Computed values

RPBE gives Sc₂Ni₂In (P4/mbm) (compare: mixture) a V_RPBE of 17.84 Å^3/atom and a ΔE_f (RPBE) of -0.504 eV per atom.
RPBE gives Mg₃PdCu (Cmcm) (compare: mixture) a V_RPBE of 17.92 Å^3/atom and a ΔE_f (RPBE) of -0.339 eV per atom.
RPBE gives Ta₂CuGa₃ (P6₃/mmc) (compare: mixture) a V_RPBE of 15.37 Å^3/atom and a ΔE_f (RPBE) of -0.180 eV per atom.
RPBE gives Ag₂CuSbTe₄ (I4̄2m) (compare: mixture) a V_RPBE of 33.56 Å^3/atom and a ΔE_f (RPBE) of -0.061 eV per atom.